Simulation summary

Calculations on TiAl3-type TaPd3 (crystal structure from r2SCAN) with HSE06 + Boltzmann transport with a constant relaxation time (remark: the same calculation in r2SCAN missed its lab check on Hall coefficients for a constant mean free path) yield a low-field Hall coefficient R0 for H ∥ a at T = 295 K of 2.57 ×10⁻¹⁰ m³/C, a normal Hall coefficient at 295 K in a weak magnetic field parallel to c (negative for n-type conduction) of 3.30 ×10⁻¹⁰ m³/C and a directional mean of the ordinary Hall coefficient for ωcτ ≪ 1 at 295 K (RH < 0 for electrons) of 2.81 ×10⁻¹⁰ m³/C.
Calculations on the third intermediate in the aqueous cleavage of the B-O bond of B(OH)2-OB(OH)2 (a cluster model of B2O3) by water (3 further explicit waters, in pure water, associative path; at this point: adduct) with ωB97M-V/SMD//B3LYP-D4 yield a Wiberg bond order between the central B and the leaving O of 0.48, an IAO atomic charge at the B centre of 0.92 e and a partial charge on the leaving oxygen from intrinsic atomic orbital analysis of -0.65 e.
With RPBE on r²SCAN geometries, we obtain for an extra Mo atom in amorphous Mo2C (relaxed from the largest voids, mean over sites) (remark: not checked against measurements; a learned potential made the glass) an E_sol vs. bulk Mo of 0.90 eV.
Calculations on the band of the C-O stretch of CO bonded to Mo (the lower in wavenumber of 2 such; 2 modes per cell) at the reacting site after the step Mo(CO)6 → Mo(CO)5* + CO on hydroxylated monoclinic HfO2(-111), with 2.3 terminal OH and 2.3 bridging OH per nm² (1.3 nm² cell) with rev-vdW-DF2 (remark: the product may have lower forms) yield an average length of the bonds undergoing the stretching vibration of 1.156 Å.
With optB88-vdW//rev-vdW-DF2, we obtain for the reaction Al(C2H5)Cl2* → AlCl2* + C2H5* on Al-terminated Al3Ta(110) (remark: this method puts whole depositions too far uphill) a reaction energy E_rxn, non-interacting separate adsorbates of 0.61 eV.
Calculations on the transition state of the gas-phase reaction Si(CH3)3(OCH3) + Si(NH2)(OSiH3)3 → Si(CH3)3(NH2) + Si(OCH3)(OSiH3)3 (singlet path; second reactant: a molecular model of an amino group on oxide; surface modeled: silicon oxynitride) with ωB97X-D3(BJ) yield a length of the developing silicon–oxygen bond of 1.84 Å and a Si–O Mayer bond order (forming bond) of 0.74.
Calculations on La incorporated on the Sc sublattice in ScAl7N8 (space group No. 8) (chemically ordered alloy, elemental reservoirs (Δμi = 0 for all species)) with r²SCAN with HSE06 band edges (remark: not checked against measurements) yield a formation energy for EF in the middle of the band gap of 3.54 eV and a favoured charge state with the Fermi energy at the middle of the band gap of 0.00 e.
With DFT-PBEsol, we obtain for P substituting for Si at the (011) twin boundary in MnP-type NiSi (one solute atom per 0.66 nm²) (remark: not checked against measurements) a min E_seg vs. substitutional solute in bulk NiSi (E_seg < 0: segregation favored) of -0.10 eV.
Calculations on gaseous MoF5(NH2) (name: amidopentafluoromolybdenum) with ωB97M-V//ωB97X-D3(BJ) yield a weight of Mo-centered 4d orbitals in the relaxed anion's excess-electron orbital of 66 %, a weight of F-centered 2p orbitals in the relaxed anion's excess-electron orbital of 25 %, a weight of the relaxed anion's excess-electron orbital outside the span of the occupied free-atom shells of 6 % and an excess-electron orbital RMS radius (optimised anion) of 1.3 Å.
With scalar-relativistic r²SCAN, we obtain for a free pair of neutral iron and technetium atoms (lowest electronic state found, interaction energy divided by the bare nuclear Coulomb repulsion) (remark: not checked against measurements) a screening function χ at an internuclear separation of 0.25 Å of 0.176, a screening function χ at an internuclear separation of 0.3 Å of 0.136, a screening function χ at an internuclear separation of 0.35 Å of 0.106, a screening function χ at an internuclear separation of 0.4 Å of 0.0847, a screening function χ at an internuclear separation of 0.45 Å of 0.0680 and a screening function χ at an internuclear separation of 0.5 Å of 0.0553.
With r²SCAN on HSE06 geometries, we obtain for C on O's site next to a vacancy of O in HfZrO4 (space group Pc) (polar orthorhombic phase, Hf and Zr in alternate (001) planes, charge +1, spin 1/2, on the O site with 2 Hf and 2 Zr at a mean 2.19 Å and the O site with 2 Hf and 2 Zr at a mean 2.19 Å, about C1 symmetry, nucleus: O with 2 Hf at 2.04 to 2.13 Å and 1 Zr at 2.14 Å, 2.84 Å from the atom with the most spin) (remark: this charge is never the stable one) an electric quadrupole interaction constant eQV_zz/h of O-17 of 1.36 MHz and an atomic spin population (Voronoi partitioning) of 0.040 electrons.
Calculations on the transition state for C6H5NH2 + Si(CH3)(OSiH3)3 → CH4 + Si(OSiH3)3(NHC6H5) in the gas phase (singlet path; second reactant: a molecular model of a methyl; surface modeled: a low-k organosilicate) with ωB97X-D3(BJ) yield a length of the developing silicon–nitrogen bond of 1.86 Å and a Si–N Mayer bond order (forming bond) of 0.75.
Calculations on Heusler Pd2HfAl (space group Fm-3m) (r2SCAN structure) with LAK (remark: the lattice has imaginary phonons at 295 K in one or more functionals) yield a ⟨vF⟩ of 5.21 ×10⁵ m/s.
With transition-state theory on ωB97M-V//r²SCAN+rVV10, we obtain for the reaction [C4H10O3Si]H* + HfCp(NMe2)3 → [C4H10O3Si]Hf(C5H5)(NMe2)2* + HNMe2 (HfCp(NMe2)3 = (cyclopentadienyl)tris(dimethylamido)hafnium) at a full inhibitor layer of butyltrihydroxysilane (bound by Si(nBu)(OH)3 + NH2* → SiC4H11O3* + NH3; 3.4 per nm²), less one molecule per cell, on amorphous Si3N4 film surface with NH2 and NH site densities of 4.3 and 4.3 nm⁻², respectively (lateral cell area 1.16 nm², under 10 Pa of gas) (remark: not checked against measurements; its edge-sharing tetrahedra may be unusually reactive; one patch of a glass that a learned potential made; the reference layer relaxed to a lower form; the slab has a lower form; with estimated vibrations) an Arrhenius activation energy referenced to the adsorbed state at 250 °C of 0.01 eV, a log10[k(250 °C)/s⁻¹] for the adsorbed precursor state reacting of 11.2, a decadic logarithm of the reverse reaction rate constant, k in s⁻¹, at 250 °C of 5.3 and a decadic logarithm of the reaction probability per incident molecule at 250 °C of 0.0.
With scalar-relativistic MP2, we obtain for a free pair of neutral tungsten and bismuth atoms (lowest state found, impact parameter b = 0, vs. Ecm) (remark: not checked against measurements; lacks spin-orbit coupling, which matters here; less sure, as one determinant describes the pair poorly) a r_min(E = 30 eV) of 1.588 Å.
With RPBE//r²SCAN+rVV10, we obtain for the etch step H(g) → H (on its neighbour Si), with the surface's Si-Si parted (the first reaction of H• near the Si-Si dimer bond of (*O)(*Si)(*SiH)SiH; O inserted in one of its back bonds) on Si(100)-(2×1), with one H on each dimer atom (1.18 nm² cell) (remark: not checked against measurements) a product energy with respect to the separated reactants of -0.84 eV.
With HSE06 (partly with r²SCAN force constants) + T-matrix and Boltzmann transport, we obtain for interstitial H in AlN (aluminum nitride) (defect charge -1, conc. 1E20 cm-3, w/o free-carrier scattering, directional avg.) (remark: the same calculation in r2SCAN missed its lab check on dopants that give free carriers; the defect's scattering is probably a little low) a lattice thermal conductivity κL at room temperature with the defect modeled as a massless force-constant perturbation of 263 W m⁻¹ K⁻¹.
With r²SCAN+rVV10, we obtain for planar-constrained hexagonal h-GaN with 12.5% of the cations replaced by Mg and 12.5% by Si (stress-free, Ga36Mg6Si6N48 SQS supercell, one configuration) (remark: not checked against measurements) an a of 3.311 Å and a c of 4.553 Å.
Calculations on a pair made of a native O interstitial and Al incorporated on the Ga sublattice in InGaZnO4 (IGZO) (space group No. 10) (ordered-cation model, ground-state structure for each q) with DD-r²SCAN (remark: not checked against measurements) yield a relaxation volume in charge state 0 of 6.5 Å3, a dE_f/dε for biaxial strain in the (001) plane, tension positive, q = 0 of -9 meV/% and a strain derivative of the defect formation energy under uniaxial tension along [100], charge state 0 of -28 meV/%.
With scalar-relativistic CCSD(T), we obtain for an isolated pair of neutral Ar and Ga atoms (lowest electronic state found, head-on collision, by centre-of-mass energy) (remark: not checked against measurements) a r_min(E = 1000 eV) of 0.514 Å.
With r²SCAN on PBEsol geometries, we obtain for Mo80P20 in amorphous form (structure obtained by quenching the liquid) (remark: a learned potential made the glass) a Fermi-level density of states of 0.69 states/(eV atom).
With r²SCAN+rVV10, we obtain for lone Re atom on a substrate-free pristine 1T-PtSe2 single layer (adsorbed state, relaxed) a Bader effective charge of Re, positive for electron loss of 0.93 e, a Hirshfeld spin moment of Re of 1.03 μB, a total spin moment M_tot of 1 μB, a closest Re–Se distance of 2.38 Å and a closest Re–Pt distance of 2.60 Å.
Calculations on the Ti-H pair (Ti on Al's site and interstitial H) in Al (space group Fm-3m) (108-site supercell) with PBEsol on rescaled r²SCAN geometries (remark: not checked against measurements; takes r2SCAN's k-mesh correction, which is too large for this functional; only an order of magnitude, with no vibrational entropy) yield a log₁₀ K_pair at 100 °C (dilute-limit equilibrium ratio of pair concentration to the product of isolated-solute concentrations, all per host atom) of 4.9 and a log₁₀ K_pair at 400 °C (dilute-limit equilibrium ratio of pair concentration to the product of isolated-solute concentrations, all per host atom) of 3.0.
Calculations on Cu incorporated on the Si sublattice in zincblende GeSi (space group No. 216) with DFT-r2SCAN yield a r_min(Cu–Ge), charge state q = 0 of 2.30 Å, an off-center displacement of Cu (charge state 0) of 0.06 Å, a r_min(Cu–Ge), charge state q = -2 of 2.28 Å and an off-center displacement of Cu (charge state -2) of 0.02 Å.
With BEEF-vdW on rescaled rev-vdW-DF2 geometries, we obtain for Si/Ti-terminated Ti5Si3(0001) with one Si atom 2.6 Å below the surface replaced by C (remark: the same calculation in rev-vdW-DF2 missed its lab check on pure metals) a formation energy of substitutional C at the Si site with respect to CH4(g) − 2 H2(g) and Si(s) of 3.01 eV and an E_seg (vs. equivalent site 5.1 Å deep, negative when this site is preferred) of -0.09 eV.
With DFT-r2SCAN, we obtain for slip by [001] on (110) in RuAl (space group Pm-3m) (under 3% compressive strain along the plane's normal, counting the work against that constant stress) (remark: not checked against measurements; this method probably overstates the magnetism; the true top may lie between two points) an unstable SFE with both in-plane and out-of-plane relaxation of 1247 mJ/m² and a position of the unstable stacking fault as a fraction of the slip vector (normal and lateral relaxation) of 0.3.
Calculations on an O atom (bonded to 2 In and 1 Ga at 1.90 to 2.04 Å) in amorphous In-Ga oxide (In:Ga = 2:1) (defect-free, quenched sample 1) with HSE06 on r²SCAN geometries (remark: such values missed their lab check; a learned potential made the glass) yield a ¹⁷O quadrupole coupling constant (C_Q) of 5.41 MHz.
Calculations on the product complex of the gas-phase ligand exchange Ir(acac)(CO)2 + SiH2I2 → IrI(CO)2 + SiH2IOC(CH3)(CHC(CH3)(O)) (singlet; acac: acetylacetonate) with ωB97X-D3(BJ) yield a Si–O separation for the bond created by the reaction of 1.71 Å and a Si-O Mayer bond order (bond formed by the reaction) of 1.63.
With LAK on r²SCAN geometries, we obtain for an O atom (bonded to 4 In; 3.47 Å from the defect) at interstitial H (charge +1; as a hydroxyl; nearest metals Zn at 2.2 Å, Ga at 2.5 Å, In at 2.6 Å, In at 2.9 Å and In at 2.9 Å) in amorphous oxide with a metal composition of In:Ga:Zn = 3:1:2 (remark: such values missed their lab check; a learned potential made the glass) a ¹⁷O quadrupole coupling constant (C_Q) of -2.30 MHz.
Calculations on Si on Ga's site in zinc-blende GaP (space group F-43m) with DFT-HSE06 (remark: not converged with the cell's size; this method missed its lab check on levels) yield a photoluminescence linewidth at room temperature for recombination of a valence-band hole with the defect in charge state 0 of 0.28 eV.
With r²SCAN-D4//ωB97X-D3(BJ), we obtain for the gas-phase dissociative ionization e⁻ + SiMe2(SH) → SiMe(SH)⁺ + CH3 + 2 e⁻ (remark: not checked against measurements) a thermodynamic threshold energy at 0 K of 10.26 eV.
With RPBE//r²SCAN+rVV10, we obtain for the removal of one surface atom as IrF4(g) on F-covered Ir(111) at a coverage of 7.9 F atoms/nm², starting from the clean surface (lateral cell area of 0.76 nm²) (remark: not checked against measurements; an upper bound) a lowest-energy removal cost among the sites examined, any ligands taken off the surface of 3.03 eV.